First-principles data

Q: What does rev-vdW-DF2 give for adsorbed Al(CH3)2Cl on the Al/Cu-terminated (001) facet of the η2 phase of CuAl (lattice parameters a > c > b) (remark: this method missed its lab check on binding energies)?
A: The G_ads (harmonic), 10 Pa, 200 °C is -0.22 eV, the G_ads (harmonic), 10 Pa, 300 °C is 0.06 eV and the G_ads (harmonic), 10 Pa, 400 °C is 0.34 eV.